Simulation summary

Compound & Case & Method & Remark & Result \\
\hline
tetragonal HfO2 & substitutional N on the O site & DD-RSH-CAM & an unsure finite-size correction; this method missed its lab check & trap level Et − Ev (5+/4+) 2.37 eV; trap depth Ec − Et (5+/4+) 4.95 eV \\
β-SiC & substitutional Be on the C site & HSE06 & a charge may not be stable & trap level Et − Ev (4+/3+) 0.80 eV; trap depth Ec − Et (4+/3+) 1.43 eV; trap level Et − Ev (3+/2+) 0.86 eV; trap depth Ec − Et (3+/2+) 1.37 eV; trap level Et − Ev (2+/1+) 1.22 eV; trap depth Ec − Et (2+/1+) 1.01 eV \\